Calculated properties

Formula & Space group & Case & Method & Remark & Result \\
\hline
Si(100)-(2×1):Cl with Cl–Si–Si–Cl dimers & - & surface Si atom (bonded to Cl and 2 Si, and to O of the adsorbate; 1.9 Å below the adsorbate-free surface's top heavy atom; one of 2 alike) beside reacted N2O (split into N2 (with no bond to the surface) and O (on Si)), coverage 0.85 per nm² & PBEsol ΔSCF on r²SCAN+rVV10 geometries & other products may be lower & core-level Si 2p3/2 binding energy (from the vacuum level of the adsorbate-free surface, calibrated to one measured line) 106.53 eV; core-level Si 2p3/2 binding-energy shift (relative to the substrate's own line) 1.53 eV \\
an O vacancy near the interface of SiO2 on Si0.75Ge0.25(110) strained to Si & - & 4.7 Å into the amorphous SiO2 from interface 2, at a site bonded to 2 Si & HSE & one site in one model; a metastable level; this method missed its lab check; includes rebonding & mass-weighted displacement ΔQ between the charge states (+2/+1) 8.1 amu^½ Å \\
bare α-Al2O3(0001) & - & ordered monolayer of the sulfonic acid C4H10O3S (R-SO3H → RSO3* + H*, R = butyl, H* on a surface anion), 2.56 molecules per nm², 1 per cell & rev-vdW-DF2 & not checked against measurements & reaction energy per molecule (from the uncoated surface and the gas, negative if favourable) -3.17 eV; reaction energy per area (from the uncoated surface and the gas, negative if favourable) -8.1 eV/nm² \\
RuAl & Pm-3m & in shear on (112) along [-1-11], other stresses relaxed & r²SCAN & - & strain energy (at 1.4% shear strain) 0.8 meV/atom; strain energy (at 3.5% shear strain) 5.1 meV/atom; strain energy (at 7% shear strain) 20.2 meV/atom; strain energy (at 10.5% shear strain) 44.6 meV/atom; strain energy (at 14% shear strain) 77.7 meV/atom; strain energy (at 17.5% shear strain) 118.2 meV/atom \\
gaseous Ir(Me-amd) & - & name: (N,N'-dimethylacetamidinato)iridium & ωB97M-V//ωB97X-D3(BJ) & - & change in the cation's energy on relaxing from the neutral's geometry -0.13 eV; change in the anion's energy on relaxing from the neutral's geometry (the anion is rearranged) -0.43 eV \\
gaseous C2F⁺ & - & cation of: fluoroethynyl radical & ωB97M-V//ωB97X-D3(BJ) & - & ground-state spin multiplicity 3 \\
elementary step CH2C(CH)CH2* + * → CH2C(C)CH2* + H* on Ru(0001) & - & - & RPBE//rev-vdW-DF2 & - & activation barrier from the adsorbed reactant 0.30 eV \\
the second intermediate in the aqueous cleavage of the Si-O bond of Si(OSiH3)2F-OSiH3 (a cluster model of SiO2) by HF with acetic acid & - & 3 further explicit waters, etchant at 1 mol/L, its parts already together, associative path; at this point: adduct & ωB97M-V/SMD//B3LYP-D4 & - & Si-O Wiberg bond order (bond to the leaving group) 0.39; intrinsic atomic orbital charge on the central Si 1.97 e; intrinsic atomic orbital charge on the leaving O -0.85 e \\
4H-carborundum & - & P dopant on a C site complexed with H at an interstitial site, in its lowest form at each charge & DD-r²SCAN & the pair may not be bound; not checked against measurements & transition level above valence band (+2/0) 1.24 eV; pressure coefficient of the transition level's height above the valence band (+2/0) -3 meV/GPa; pressure coefficient of the transition level's depth below the conduction band (+2/0) 6 meV/GPa \\
gaseous BHMe2⁺ & - & doublet, cation of: dimethylborane & ωB97X-D3(BJ) & - & B-H distance (center to ligand) 1.242 Å; shortest B-C distance (center to ligand) 1.500 Å; longest B-C distance (center to ligand) 1.645 Å; C-B-C angle 137 degrees; smallest C-B-H angle 88 degrees; largest C-B-H angle 135 degrees \\
wurtzite Ga0.75Sc0.25N with 2.08% Lu on the cation sublattice & - & stress-free, one quasi-random Ga35Sc12LuN48 cell, single domain & LDA & not checked against measurements & elastic constant C11 298 GPa; elastic constant C12 145 GPa; elastic constant C13 126 GPa; elastic constant C33 259 GPa; elastic constant C44 77 GPa \\
monoclinic gallium sesquioxide & - & Si dopant on a Ga site complexed with a vacant Ga site, charge -1, spin 1/2, on the Ga site with 4 O at a mean 1.84 Å and the Ga site with 4 O at a mean 1.84 Å, about Cs symmetry, nucleus: Ga with 4 O at 1.83 to 1.87 Å, 4.14 Å from the atom with the most spin, mean of 2 alike & PBEsol on HSE06 geometries & this charge is never the stable one; the isotropic part lacks core polarization & isotropic ⁶⁹Ga hyperfine coupling a -13.1 MHz; axial ⁶⁹Ga hyperfine coupling b (A∥ = a + 2b) 0.99 MHz \\
bare Rh(111) & - & surface Rh atom (bonded to 9 Rh, and to S of the adsorbate; 0.1 Å above the adsorbate-free surface's top heavy atom) beside reacted thiophene (rearranged), coverage 1.01 per nm² & r²SCAN+rVV10 & other products may be lower & shortest bond length Rh-Rh 2.68 Å; longest bond length Rh-Rh 2.74 Å; bond length Rh-S (to the adsorbate) 2.25 Å \\
gas-phase dissociative electron attachment e⁻ + InMeF2 → InMeF + F⁻ & - & - & PBE0-D3(BJ)//ωB97X-D3(BJ) & not checked against measurements & thermochemical threshold energy at 0 K 1.39 eV \\
gaseous GeCl3(NSi2H6) & - & name: trichloro(disilylamino)germane & ωB97X-D3(BJ) & - & Ge-Cl distance (center to ligand) 2.120 Å; Ge-N distance 1.793 Å; smallest Cl-Ge-Cl angle 107 degrees; largest Cl-Ge-Cl angle 109 degrees; smallest Cl-Ge-N angle 108 degrees; largest Cl-Ge-N angle 112 degrees \\
clean (0001) surface of cobalt & - & reaction MoCl5 → MoCl4* + Cl* at a full inhibitor layer of (dimethylamino)trimethylsilane (bound by SiMe3(NMe2) → SiC5H14N* + ½ H2; 2.0 per nm²), less one molecule per cell,, 1.47 nm² cell & r²SCAN+rVV10 & - & reacting Mo-Cl distance at the transition state 3.04 Å; reacting Cl-Co distance at the transition state 2.40 Å \\
one Ti atom on a free-standing pristine HfS2 monolayer with the octahedral 1T structure & - & - & RPBE on r²SCAN+rVV10 geometries & not checked against measurements; assumes that the spin changes freely & barrier to pass through the sheet from where it lands 2.95 eV \\
polar orthorhombic ZrO2 doped with 6.25% La (cation-site basis) with both compensating (1.56%) and uncompensated (3.12%) vacancies on the O sites & - & stress-free, one quasi-random Zr30La2O61 cell & r²SCAN+rVV10 & - & mean Bader charge of La 2.05 e; mean Bader charge of Zr 2.61 e; mean Bader charge of O -1.35 e \\
V_O near the a-SiO2/a-InGaZnO4 interface, model 2 & - & 3.4 Å into the amorphous InGaZnO4 from interface 2 & TASK & one site in one model; a metastable level in HSE06; the glass itself may hold the carrier; includes a wider rearrangement of the stack; a lower structure may be missing; the same calculation in HSE06 missed its lab check & transition level above valence band of amorphous InGaZnO4 (+2/+1) 1.49 eV \\
Ti(OiPr)4 adsorbed on β-Si3N4(0001) with 6.0 OH and 6.0 NH per nm² & - & coverage 0.67 per nm², intact & r²SCAN+rVV10 & not checked against measurements; the surface is metastable, as it has a lower form & adsorption energy (negative if bound) -1.37 eV \\
Pca2_1 ZrO2:(Y,Sc) with 6.25% Y and 6.25% Sc on the cation sublattice and 3.12% charge-compensating V_O on the O sublattice & - & stress-free, one quasi-random Zr28Y2Sc2O62 cell, uniform polarization reversal with oxygen crossing the cation planes, through Pbcm & GGA-PBEsol & not checked against measurements; a more distorted form of the stress-free polar phase is lower & switching barrier 141.8 meV per formula unit; energy of the reversed state relative to the start, with the dopants left in place -2.2 meV per formula unit; spontaneous polarization (half the charge switched along c) 70.1 μC/cm² \\
amorphous InGaZnO4 (cooled at 3 K/ps) & - & In atom (bonded to 6 O and 1 H; to 7 O without the defect; 2.03 Å from the defect) at an O vacancy holding two H (charge 0; as two H on metals; the missing O was bonded to 3 In and 1 Zn; nearest metals Zn at 1.9 Å, In at 2.2 Å, In at 2.2 Å, In at 2.3 Å and Ga at 3.1 Å) & r²SCAN & not checked against measurements; a learned potential made the glass; with the core hole its sign may differ & initial-state In 1s binding-energy shift (relative to its element's mean in the defect-free film) 0.06 eV; initial-state In 1s binding-energy shift (relative to the same atom without the defect) 0.33 eV \\
the aqueous oxidation of the Ge-Ge bond of GeH(SiH3)2-GeH3 (a cluster model of SiGe) by H2O2 & - & 3 further explicit waters, etchant at 1 mol/L, one-step oxidation & ωB97M-V/SMD//B3LYP-D4 & this method missed its lab check & electronic energy of the reactant complex relative to the separated reactants -25.2 kJ/mol; electronic energy of the product complex relative to the separated reactants -368.6 kJ/mol \\
dissociation of CClBrI into CBrI and Cl in the gas phase & - & - & PBE0-D3(BJ)//ωB97X-D3(BJ) & not checked against measurements & bond dissociation energy at 0 K 3.24 eV \\
the aqueous cleavage of the Si-N bond of SiF3-N(SiH3)2 (a cluster model of silicon nitride) by water (helped by F⁻) & - & 3 further explicit waters, etchant at 1 mol/L, associative path & ωB97M-V/C-PCM//B3LYP-D4 & this method missed its lab check; in ωB97M-V/SMD it lies below a neighboring minimum, so is no barrier from that side & Gibbs energy of the third transition state relative to the separated reactants (2 H transfers, 25 °C) 17.9 kJ/mol; Gibbs energy of the fifth transition state relative to the separated reactants (H transfer, 25 °C) 6.8 kJ/mol; Gibbs energy of the sixth transition state relative to the separated reactants (Si-N breaks, 25 °C) 5.1 kJ/mol \\
zinc-blende AlAs & F-43m & interstitial B, charge +1 & r²SCAN & - & on-site force constant of B (softest direction) 2.4 eV/Å²; on-site force constant of B (intermediate direction) 2.4 eV/Å²; on-site force constant of B (stiffest direction) 36.3 eV/Å² \\
aqueous cleavage of the Si-O bond of Si(CH(CH3)2)(OH)2-OSiH3 (a cluster model of a low-k film or a silane's monolayer) by OH⁻ & - & 3 further explicit waters, etchant at 1 mol/L, associative path & ωB97M-V/SMD//B3LYP-D4 & this method missed its lab check & Gibbs energy of the reactant complex relative to the separated reactants (25 °C) -11.4 kJ/mol; Gibbs energy of the first transition state relative to the separated reactants (Si-O forms, 25 °C) 45.6 kJ/mol; Gibbs energy of the intermediate relative to the separated reactants (adduct, 25 °C) 32.5 kJ/mol; Gibbs energy of the second transition state relative to the separated reactants (Si-O breaks, 25 °C) 40.3 kJ/mol; Gibbs energy of the product complex relative to the separated reactants (25 °C) -5.4 kJ/mol \\
gas-phase silylation Mo(CH2CHCH2)Cp(CO)2 + SiH4 → Mo(CH2CHCH2)(SiH3)(CO)2 + CpH & - & - & r²SCAN-D4//ωB97X-D3(BJ) & not checked against measurements; the saddle lies below the separated products & activation enthalpy at 298 K (from separated reactants, singlet path) 220.5 kJ/mol \\
dissociative attachment process e + BF2Br → F + BFBr⁻ in the gas phase & - & - & PBE0-D3(BJ)//ωB97X-D3(BJ) & not checked against measurements & thermochemical threshold energy at 0 K 5.55 eV \\
Nb-N bond breaking by aqueous H3PO4 etchant on surface-oxidized Nb nitride (surface cluster model NbO(OH)2-NHNbO(OH)2) & - & 3 further explicit waters, etchant at 1 mol/L, a path on which the metal first binds the new group & ωB97M-V/C-PCM//B3LYP-D4 & this method missed its lab check; includes the metal's uptake of water; the metal may hold too few waters; forms with a further bridge, which can be much lower, were left out & Gibbs energy of the third intermediate relative to the separated reactants (with the bond whole and a new group other than water on the metal, 25 °C) -111.5 kJ/mol; Gibbs energy of the fourth transition state relative to the separated reactants (Nb-N breaks, 25 °C) -96.3 kJ/mol; Gibbs energy of the product complex relative to the separated reactants (25 °C) -132.2 kJ/mol \\
V3Ga2N & P4132 & r2SCAN structure & r²SCAN + Boltzmann transport with a constant mean free path & not checked against measurements; a lower, magnetic state may exist & transverse orbital magnetoresistance Δρ/ρ (averaged over three axes, with field times mean free path at 100 T nm) 5.0 %; transverse orbital magnetoresistance Δρ/ρ (averaged over three axes, with field times mean free path at 1000 T nm) 120 %; longitudinal orbital magnetoresistance Δρ/ρ (averaged over three axes, with field times mean free path at 100 T nm) 1.6 %; longitudinal orbital magnetoresistance Δρ/ρ (averaged over three axes, with field times mean free path at 1000 T nm) 20 % \\
splitting of the Si–O linkage of Si(NH2)(OH)2-OSiH3 (a molecular model of silicon oxynitride) by the OH⁻ anion in aqueous media & - & 3 further explicit waters, etchant at 1 mol/L, associative path & DLPNO-CCSD(T)/CBS//B3LYP-D4 plus ωB97M-V/SMD solvation & this method missed its lab check & Gibbs energy of the reactant complex relative to the separated reactants (25 °C) -5.9 kJ/mol; Gibbs energy of the first transition state relative to the separated reactants (Si-O forms and H transfer, 25 °C) 41.2 kJ/mol; Gibbs energy of the intermediate relative to the separated reactants (adduct, 25 °C) 8.8 kJ/mol; Gibbs energy of the second transition state relative to the separated reactants (Si-O breaks, 25 °C) 26.5 kJ/mol; Gibbs energy of the product complex relative to the separated reactants (25 °C) -9.1 kJ/mol \\